Simulation summary

RPBE//rev-vdW-DF2 predicts that SiHOC(CH₃)(CHC(CH₃)(O))* → acac* + SiH* on Ru(101̄1) (acac: acetylacetonate) has a barrier height from the adsorbed reactant to the transition state of 0.35 eV. rev-vdW-DF2 gives the reaction H2O* → OH* + H* on Mo(110) precovered with 2.3 (Cp) per nm² (1.75 nm² cell) (remark: this method missed its lab check on clean surfaces' barriers) a barrier height from the adsorbed reactant to the transition state of 0.35 eV and a reverse Ea relative to isolated adsorbed products of 1.72 eV.